Formula	System	Functional	Remark	Rate coefficient for ionization by electron impact (Maxwell–Boltzmann distribution, k_BT_e = 2 eV) [m³/s]	Rate coefficient for ionization by electron impact (Maxwell–Boltzmann distribution, k_BT_e = 3 eV) [m³/s]	Rate coefficient for ionization by electron impact (Maxwell–Boltzmann distribution, k_BT_e = 5 eV) [m³/s]	Rate coefficient for ionization by electron impact (Maxwell–Boltzmann distribution, k_BT_e = 10 eV) [m³/s]
gaseous FeCpH(CO)	name: carbonyl(cyclopentadienyl)hydridoiron	binary-encounter-Bethe (BEB) theory on G0W0 levels//ωB97X-D3(BJ)	not checked against measurements	6.8e-16	4.6e-15	2.6e-14	1.3e-13